First-principles data

compound	system	theory	remark	net charge on the Ar atom by Bader partitioning [e]	max. glass-atom displacement [Å]	energy cost of deforming the glass [eV]
vitreous Ta₃N₅	one Ar atom, at rest in the lowest-energy site of one cell, centered 2.61 Å from the nearest atom of the pristine glass, shortest contact Ar–N 2.70 Å	r2SCAN+rVV10	a learned potential made the glass; bonds of the glass change	-0.04	0.40	0.27